| Compound | Symmetry | Case | Functional | Remark | Result | experiment |
|---|---|---|---|---|---|---|
| monoclinic Ba₃PtPd₄Au₄ | No. 3 | - | r2SCAN+rVV10 | - | E_f -0.63 eV per atom | - |
| tetragonal La₃Fe₂B₂N₃(100) slab | No. 139 | 7.3 Å film | r2SCAN+rVV10 | - | calculated bandgap energy 0.00 eV | - |
| orthorhombic Fe₅Ir(100) slab | No. 65 | 8.1 Å film | r²SCAN | - | density of states within about 0.2 eV of the Fermi energy 0.664 states/eV per atom; spin polarization P close to the Fermi level -54.04 %; maximum local spin moment 2.977 μB | - |
| SnSi5C2Ge4 | P1 | neutral Sn-on-Ge antisite (site 2 of 4), 24-atom cell | LDA | doubtful: the cells may differ in a second way, such as a distortion that only some of them made, so their differences needn't come from the stated change | density of states within about 0.4 eV of the Fermi energy 0.206 states/eV per atom | - |
| Zr3Se4Te2 | - | sheet | HISS | doubtful | IP 5.75 eV | - |
| tetragonal LiSr₂RuO₆(100) slab | No. 87 | 8.2 Å film | r²SCAN | doubtful: the cells may differ in a second way, such as a distortion that only some of them made, so their differences needn't come from the stated change | slab thickness d between the centres of the outermost atoms 7.849 Å | - |
| orthorhombic Y₂Pd₃AgAl₄ | No. 21 | substitutional platinum on the palladium site (4-fold site), 1 in 9 | r²SCAN | - | lattice parameter along the a axis 5.924 Å; b 5.937 Å; c-axis length 10.63 Å; mean dopant–neighbour distance over the 4 closest atoms 2.531 Å; volume change per atom -0.077 % | - |
| Ba2GaAsO | P-1 | neutral Ga interstitial, 30-atom cell | r²SCAN | - | calculated largest Eg near the Fermi energy 0.448 eV; calculated highest occupied to lowest unoccupied eigenvalue gap 0.000 eV | - |
| rhombohedral ordered In₀.₇₅Ga₀.₂₅As₀.₂₅Sb₀.₇₅(11-20) slab | No. 160 | 11.2 Å film | PBEsol | - | EA 4.13 eV | - |
| NbNi2Al3 | P4/mmm | - | PBEsol | - | min. optical phonon freq. at Γ (imag. as negative) 129.2 cm-1 | - |
| orthorhombic BiSeI | No. 62 | substitutional tellurium on the iodine site, 1 in 8 | PBEsol | - | ΔE_sub 1.71 eV | - |
| ordered HfSb₀.₅As₀.₂₅P₀.₂₅ | - | (11-20) film, about 8 Å thick, with Bi for the outermost P | PBEsol | - | mean distance to the closest neighbouring atom 2.623 Å; z_max − z_min of the atomic positions 7.062 Å; distance from a substituent to the closest unsubstituted atom of the slab 2.880 Å | - |
| Ba3Ti2O6 | I4/mmm | (101) surface, 3.9 Å film | HSEsol | doubtful: it includes the strain energy of another functional's geometry | surface energy 0.93 J m-2 | - |
| BiPO4 | Cmcm | - | HSE06 | - | lattice parameter along the a axis 6.998 Å; b 6.438 Å; c-axis length 7.240 Å; density ρ 6.189 g cm⁻³; mean distance to the closest neighbouring atom 1.671 Å; shortest interatomic distance 1.526 Å | BiPO4 (P21/m): density 6.323 g/cm³ |
| ZnC | P-3m1 | - | HSE06+D3(BJ) | - | density of states within about 0.4 eV of the Fermi energy 0.122 states/eV per atom | - |
| InGa3Te3Se | P3m1 | As substituting for Se, 1 in 4 | LDA | doubtful: it includes the strain energy of another functional's geometry | ΔE_sub 1.20 eV | - |